Simulation summary

Crystal & Space group & Method & ΔEf [eV/atom] & experiment \\
\hline
Mo₇Nb & P4/mmm & r2SCAN meta-GGA & -0.1 & - \\
LuTa7O19 & P-6c2 & r2SCAN+rVV10 & -3.2 & - \\
Zr5GeSb3 & P63/mcm & GGA-PBEsol & -0.9 & - \\
LiSrBi & Pnma & r2SCAN meta-GGA & -1.0 & - \\
Ni₂Nd₂Cl & P6₃/mmc & r2SCAN meta-GGA & -1.0 & - \\
sapphire (alumina) & - & r2SCAN meta-GGA & -3.3 & formation enthalpy = -1675.7 kJ/mol, or -3.4735 eV/atom (α) \\
TiCu₂Te₃ & C2/m & r2SCAN meta-GGA & -0.5 & - \\
cubic GeTe & Fm-3m & r2SCAN+rVV10 & 0.0 & GeTe (R3m): formation enthalpy = -33.4 kJ/mol (298 K) \\
ordered Mg₀.₈Zn₀.₂Se & Cmc2₁ & HSEsol & -1.3 & - \\
Fe₅P₄O₁₆ & P1̄ & r2SCAN+U & -2.1 & - \\
MoLuC₂ & R3̄m & r2SCAN meta-GGA & -0.3 & - \\
VAlLa₂O₆ & P2₁/c & r2SCAN+U & -3.5 & - \\
Y₄O₄S₃ & Cm & HSE06 hybrid DFT & -3.0 & - \\
V₂Mg₂CuO₈ & P2₁/c & r2SCAN meta-GGA & -2.5 & - \\
Co & Im-3m & OFR2 & 0.0 & Co (β, fcc, Fm-3m): formation enthalpy = 0.00477 eV/atom (298 K, relative to hexagonal α-Co) \\
Sc2O2S & P63/mmc & r2SCAN meta-GGA & -3.3 & formation enthalpy = -1828 kJ/mol (hexagonal, 298 K) \\